Simulation summary

With r2SCAN meta-GGA, we obtain for YIrGe in P-62m an imaginary part of the interband dielectric function at 3 eV of 13 and an imaginary part of the interband dielectric function at 5 eV of 11.
Calculations on Ni3Zn2Al2 in R-3m with r2SCAN meta-GGA yield a magnitude of the Al quadrupole coupling constant of 8.79 MHz and a position of the highest-frequency peak in the aluminum NQR spectrum of 2.64 MHz.
With r2SCAN meta-GGA, we obtain for Pd2Au2Zn5 in P-1 a CIELAB lightness L* of 84, a colour parameter a* of 5, a CIELAB b* of 12 and a metric chroma C*_ab of 13.
With r2SCAN meta-GGA, we obtain for K2TcF6 in P-3m1 an avg. spin mag. moment per Tc (own + induced) of 3 Bohr magnetons.